Formula, Symmetry, System, Theory, Result
(001) NiZrSi surface, #139, 6.5 Å film, r2SCAN, mean distance to the nearest neighbour 2.493 Å; distance between the film's outermost nuclei 4.131 Å; shortest distance between two atoms 2.388 Å
(100) Fe3N2 surface, #62, 5.7 Å film, HSE06, density of states within about 0.2 eV of the Fermi level 0.182 states/eV per atom; spin polarisation near the Fermi level -10.47 %; largest spin moment on one atom 2.998 μB